With RPBE+D3(BJ), we obtain for wurtzite aluminum nitride (biaxial ε<sub>∥</sub> = +2%, (0001) plane) an orientationally averaged effective hole mass (harmonic average) of 0.653 m_e. With LDA, we obtain for tetragonal barium molybdate (at 12 gigapascals) (remark: doubtful) an orientationally averaged effective hole mass (harmonic average) of 2.461 m_e.